Calculated properties

TiSnSi₂O₈ [Pm, monoclinic] was studied in HSE (remark: doubtful: it includes the strain energy of another functional's geometry), where its excess enthalpy over a mechanical mixture of Pmn21 SnSiO₄ and Pmn21 TiSiO₄ equals 7.616 meV per atom.